Within harmonic transition-state theory on r2SCAN+rVV10//rev-vdW-DF2, the reaction BHOCH(CH2N(CH3)2)(CH3)* → BOCH(CH2N(CH3)2)(CH3)* + H* on Cu(111) (remark: the same calculation in rev-vdW-DF2 missed its lab check on barriers) is found to have a log10 of the forward rate constant in s⁻¹ (200 °C) of 10.0, a log10 of the forward rate constant in s⁻¹ (300 °C) of 10.6, a log10 of the forward rate constant in s⁻¹ (400 °C) of 11.0 and a log10 of the backward rate constant in s⁻¹ (300 °C, per site at unit coverages) of 9.9.
the reaction CpH* → (Cp)* + H* on Al/Ni-terminated NiAl(110) precovered with 6.4 Al(CH3) per nm² (in-plane cell area 0.94 nm²) was studied in harmonic transition-state theory on optB88-vdW//rev-vdW-DF2 (remark: the same calculation in rev-vdW-DF2 missed its lab check on clean surfaces' barriers; the layer rearranges into a higher form than its reference, and a lower one may exist), where its log10 of the forward rate constant in s⁻¹ (200 °C) equals -14.7, its log10 of the forward rate constant in s⁻¹ (300 °C) equals -10.2, its log10 of the forward rate constant in s⁻¹ (400 °C) equals -7.1, its log10 of the backward rate constant in s⁻¹ (300 °C, per site at unit coverages) equals -0.8 and its log10 of the reaction probability per collision from the gas (300 °C, if the layer doesn't block it) equals -22.8.
scission of surface-bound CH$_3$CH into surface-bound CH$_3$ and CH on Pt(111) was studied in harmonic transition-state theory on optB88-vdW//rev-vdW-DF2 (remark: the same calculation in rev-vdW-DF2 missed its lab check on barriers), where its log10 of the forward rate constant in s⁻¹ (200 °C) equals 0.2, its log10 of the forward rate constant in s⁻¹ (300 °C) equals 2.4, its log10 of the forward rate constant in s⁻¹ (400 °C) equals 4.0 and its log10 of the backward rate constant in s⁻¹ (300 °C, per site at unit coverages) equals -1.8.
Within harmonic transition-state theory on rev-vdW-DF2, CH$_3$CHC* dissociation into CH$_2$CHC* and H* on the Si-terminated C49-TiSi$_2$(021) surface (a < c < b) (remark: this method missed its lab check on barriers) is found to have a log10 of the forward rate constant in s⁻¹ (200 °C) of 4.3, a log10 of the forward rate constant in s⁻¹ (300 °C) of 5.8, a log10 of the forward rate constant in s⁻¹ (400 °C) of 6.8 and a log10 of the backward rate constant in s⁻¹ (300 °C, per site at unit coverages) of 3.8.
bond scission in RhCl(PF3)2* to give RhCl(PF3)* and PF3* on Rh(111) with a pre-existing CH3 adlayer of density 6.4 nm⁻² (1.57 nm² cell) was studied in harmonic transition-state theory on optB88-vdW//rev-vdW-DF2 (remark: the same calculation in rev-vdW-DF2 missed its lab check on clean surfaces' barriers; the barrier may be too high, as the path starts above the reactants' lowest state; may be too fast, as any rise to the separated fragments isn't counted), where its log10 of the forward rate constant in s⁻¹ (200 °C) equals 3.2, its log10 of the forward rate constant in s⁻¹ (300 °C) equals 4.8, its log10 of the forward rate constant in s⁻¹ (400 °C) equals 6.0 and its log10 of the reaction probability per collision from the gas (300 °C, if the layer doesn't block it) equals 0.0.
the reaction Ru(cymene)(tmm)* + O* → Ru(cyclo[C(C(CH3)2)CHCHC(CH3)CHCH])(tmm)* + OH* on Ru(0001) (cymene: p-cymene, tmm: trimethylenemethane) was studied in harmonic transition-state theory on rev-vdW-DF2 (remark: this method missed its lab check on barriers; only an estimate, as no saddle converged), where its log10 of the forward rate constant in s⁻¹ (200 °C, per site at unit coverages) equals -0.7, its log10 of the forward rate constant in s⁻¹ (300 °C, per site at unit coverages) equals 1.7, its log10 of the forward rate constant in s⁻¹ (400 °C, per site at unit coverages) equals 3.3 and its log10 of the backward rate constant in s⁻¹ (300 °C, per site at unit coverages) equals -19.5.
Within harmonic transition-state theory on rev-vdW-DF2, opening of the adsorbed cyclo[CCCHCHCH] ring into CHCHCHCC* on Al-terminated Al$_3$Ta(110) (remark: this method missed its lab check on barriers) is found to have a log10 of the forward rate constant in s⁻¹ (200 °C) of -1.7, a log10 of the forward rate constant in s⁻¹ (300 °C) of 0.9, a log10 of the forward rate constant in s⁻¹ (400 °C) of 2.8 and a log10 of the backward rate constant in s⁻¹ (300 °C) of 2.2.
Within harmonic transition-state theory on RPBE//rev-vdW-DF2, the reaction Mo((CH3)3CN)* → Mo(CH3C(CH2)(CH3)N)* + H* on Mo/Si-terminated tetragonal MoSi2(110) (remark: the barrier may be too low, as DFT didn't follow the whole path) is found to have a log10 of the forward rate constant in s⁻¹ (200 °C) of -0.3, a log10 of the forward rate constant in s⁻¹ (300 °C) of 1.9, a log10 of the forward rate constant in s⁻¹ (400 °C) of 3.5 and a log10 of the backward rate constant in s⁻¹ (300 °C, per site at unit coverages) of 7.8.
Within harmonic transition-state theory on optB88-vdW//rev-vdW-DF2, Al(CH2CHCH2)Cl2(a) → AlCl2(a) + CH2CHCH2(a), RhAl(110), Al/Rh termination (remark: the same calculation in rev-vdW-DF2 missed its lab check on barriers) is found to have a log10 of the forward rate constant in s⁻¹ (200 °C) of 9.5, a log10 of the forward rate constant in s⁻¹ (300 °C) of 10.1, a log10 of the forward rate constant in s⁻¹ (400 °C) of 10.5, a log10 of the backward rate constant in s⁻¹ (300 °C, per site at unit coverages) of 6.8 and a log10 of the reaction probability per collision from the gas (300 °C) of 0.0.
Within harmonic transition-state theory on rev-vdW-DF2, the reaction Mo(PhEt)2* + O* → Mo(PhEt)* + cyclo[C(CH2CH3)CHCH(O)CHCHCH]* on Mo(111) (PhEt: ethylbenzene) (remark: this method missed its lab check on barriers; only an estimate, as no saddle converged) is found to have a log10 of the forward rate constant in s⁻¹ (200 °C, per site at unit coverages) of 11.8, a log10 of the forward rate constant in s⁻¹ (300 °C, per site at unit coverages) of 11.9, a log10 of the forward rate constant in s⁻¹ (400 °C, per site at unit coverages) of 12.0 and a log10 of the backward rate constant in s⁻¹ (300 °C, per site at unit coverages) of -8.8.
the surface reaction Ti(HI)NI$_3$_ads → TiNI$_3$_ads + HI_ads at the N/Ti-terminated (100) surface of TiN was studied in harmonic transition-state theory on rev-vdW-DF2 (remark: this method missed its lab check on barriers; no saddle was found on the path), where its log10 of the forward rate constant in s⁻¹ (200 °C) equals 11.9, its log10 of the forward rate constant in s⁻¹ (300 °C) equals 12.2, its log10 of the forward rate constant in s⁻¹ (400 °C) equals 12.4 and its log10 of the backward rate constant in s⁻¹ (300 °C, per site at unit coverages) equals 11.3.
the bond scission of adsorbed NH$_2$N that gives NHN* and H* on nickel (111) was studied in harmonic transition-state theory on r2SCAN+rVV10//rev-vdW-DF2 (remark: the same calculation in rev-vdW-DF2 missed its lab check on barriers), where its log10 of the forward rate constant in s⁻¹ (200 °C) equals 2.8, its log10 of the forward rate constant in s⁻¹ (300 °C) equals 4.5, its log10 of the forward rate constant in s⁻¹ (400 °C) equals 5.7 and its log10 of the backward rate constant in s⁻¹ (300 °C, per site at unit coverages) equals 5.1.
Within harmonic transition-state theory on RPBE//rev-vdW-DF2, the reaction OH* → H* + O* on Co(0001) is found to have a log10 of the forward rate constant in s⁻¹ (200 °C) of 3.9, a log10 of the forward rate constant in s⁻¹ (300 °C) of 5.5, a log10 of the forward rate constant in s⁻¹ (400 °C) of 6.6 and a log10 of the backward rate constant in s⁻¹ (300 °C, per site at unit coverages) of 2.9.
Within harmonic transition-state theory on r2SCAN+rVV10//rev-vdW-DF2, the reaction Al(C2H5)2(EtCp)* → Al(C2H5)2* + (EtCp)* on Al/Ir-terminated IrAl(110) (remark: the same calculation in rev-vdW-DF2 missed its lab check on barriers) is found to have a log10 of the forward rate constant in s⁻¹ (200 °C) of 4.7, a log10 of the forward rate constant in s⁻¹ (300 °C) of 6.2, a log10 of the forward rate constant in s⁻¹ (400 °C) of 7.3, a log10 of the backward rate constant in s⁻¹ (300 °C, per site at unit coverages) of 6.8 and a log10 of the reaction probability per collision from the gas (300 °C) of 0.0.
the reaction CHNH2* → CHNH* + H* on Si-terminated CoSi2(111) was studied in harmonic transition-state theory on rev-vdW-DF2 (remark: this method missed its lab check on barriers), where its log10 of the forward rate constant in s⁻¹ (200 °C) equals 5.9, its log10 of the forward rate constant in s⁻¹ (300 °C) equals 7.4, its log10 of the forward rate constant in s⁻¹ (400 °C) equals 8.4 and its log10 of the backward rate constant in s⁻¹ (300 °C, per site at unit coverages) equals 3.6.
Within harmonic transition-state theory on RPBE//rev-vdW-DF2, the formation of AlBr$_2$* and N(CH$_3$)$_2$* from Al(N(CH$_3$)$_2$)Br$_2$* on the Al-terminated γ-TiAl(110) slab is found to have a log10 of the forward rate constant in s⁻¹ (200 °C) of 5.3, a log10 of the forward rate constant in s⁻¹ (300 °C) of 6.7, a log10 of the forward rate constant in s⁻¹ (400 °C) of 7.7, a log10 of the backward rate constant in s⁻¹ (300 °C, per site at unit coverages) of 8.2 and a log10 of the reaction probability per collision from the gas (300 °C) of -0.6.